DFT results

Within r2SCAN meta-GGA, MgHf3N4 (space group Pm-3m, #221) is found to have a γ (most stable face and termination, N-rich limit) of 1.53 J m-2 and an electron work function for the energetically most favorable surface orientation and termination in the nitrogen-rich limit of 2.19 eV.
Sr2ScIrO6 (space group C2/m, #12) was studied in r2SCAN meta-GGA, where its max. atomic moment equals 0.83 μB, its saturation magnetisation μ_0M_s equals 0.18 T, its magnitude of the spin polarisation P at the Fermi energy equals 100 % and its energy of the lowest non-ferromagnetic order relative to the ferromagnetic state equals 34 meV per magnetic atom.